With rev-vdW-DF2, we obtain for NF3 on an otherwise clean Rh(111) surface (coverage 1.01 per nm², reacted: split into N (on Rh) and 3 × F (on Rh), 3 F-N bonds opened) (remark: the same calculation in r2SCAN+rVV10 missed its lab check; other products may be lower) a ΔE_ads, reactive, from the gas phase (exothermic < 0) of -6.25 eV.

Calculations on gaseous CoF2(OH) (name: difluoro(hydroxo)cobalt) with CCSD(T)//ωB97X-D3(BJ) (remark: not checked against measurements) yield a vertical ionization potential of 12.10 eV, an E(neutral) − E(anion) with both at the neutral equilibrium geometry of 2.89 eV, an adiabatic electron affinity EA_ad of 3.27 eV and an anion vertical detachment energy of 3.96 eV.